Calculated properties

an O vacancy with added NH near the interface of amorphous SiO2 on amorphous InGaZnO4, 6.4 Å into the amorphous InGaZnO4 from interface 1 / DFT-r2SCAN (remark: one site in one model; a metastable level in HSE06; the glass itself may hold the carrier; the passivant doesn't stay bonded at the defect; a nearby site is lower; a lower state of another sort isn't counted; includes a wider rearrangement of the stack; an unsure charge correction; the same calculation in HSE06 missed its lab check) / transition level above valence band of amorphous InGaZnO4 (+6/+5): 0.86 eV